Task: estimate the HSE06 result for CdHg2SeTe2 in Cmc21 (remark: doubtful: it includes the strain energy of another functional's geometry).
Answer: E_f -0.40 eV/atom

Task: estimate the r²SCAN result for CaCo2Sb2 in I4/mmm.
Answer: E_f -0.32 eV/atom

Task: estimate the PBEsol result for CuAuAg3 in C2/c.
Answer: E_f 0.01 eV/atom

Q: What does PET-OMat-S (machine-learned potential) give for Y3Ni2AuIn3 in P-62m?
A: The E_f is -0.57 eV/atom.

Q: What does r2SCAN+D3(BJ) give for InAlS3 in Cmc21?
A: The E_f is -1.09 eV/atom.

Q: What does r2SCAN+D3(BJ)-ATM give for Sr5CaZn4 in P4/mmm?
A: The E_f is -0.13 eV/atom.

Q: What does PBEsol give for Ba4Mo2S7O in C2/m?
A: The E_f is -1.64 eV/atom.

Q: What does PET-MAD-S 1.6 (machine-learned potential) give for Ca4Mg6Zn3In in P1?
A: The E_f is -0.23 eV/atom.

Q: What does r²SCAN give for SbNbO4 in C2/c?
A: The E_f is -2.26 eV/atom.

Task: estimate the PET-OMAD-S (machine-learned potential) result for Ba3Sr3Mg2 in Immm.
Answer: E_f -0.02 eV/atom

Task: estimate the SevenNet-0 (machine-learned potential) result for Hf4Ni3P8 in P-4m2.
Answer: E_f -0.92 eV/atom

Task: estimate the GAM result for Hf4AgAu3Cu16 in P-43m (remark: doubtful: it includes the strain energy of another functional's geometry).
Answer: E_f -0.11 eV/atom